detailed balance with unit sticking on rev-vdW-DF2 gives Al(Me-amd)(CH$_3$CH(CH$_2$)CH$_3$)2 on the mixed Al/Co termination of CoAl(110) (Me-amd: N,N'-dimethylacetamidinate) (remark: this method missed its lab check on binding energies; the program warned about an electronic state) a log10 of the desorption rate constant in s⁻¹ (200 °C) of -1.2 and a log10 of the desorption rate constant in s⁻¹ (300 °C) of 2.8.